Crystal, Symmetry, System, Method, Remark, Result
rhombohedral NaNbN₂, "R3̄m, rhombohedral", -1% uniaxial strain along [1-100], DFT-r2SCAN, -, computed bandgap 1.24 eV
orthorhombic Na₂VO₃, "Cmc2₁, orthorhombic", -, DFT-r2SCAN, -, density ρ 2.930 g/cm^3; average nearest-neighbor distance ⟨d_NN⟩ 1.949 Å; lattice parameter a 10.96 Å; b 6.295 Å; cell length c 4.763 Å; mean V-site bond distance (CN = 4) 1.808 Å
orthorhombic Pb₂AsTaO₆, "Amm2, orthorhombic", -, DFT-PBEsol, -, density ρ 8.732 g/cm^3; average nearest-neighbor distance ⟨d_NN⟩ 1.959 Å; lattice parameter a 8.148 Å; b 5.776 Å; cell length c 6.193 Å; mean As-site bond distance (CN = 6) 2.158 Å
cubic CsH, "Pm3̄m, cubic", -, PBE+D3(BJ), without LO-TO splitting, highest phonon wavenumber at q = 0 (without LO–TO splitting) 339 cm-1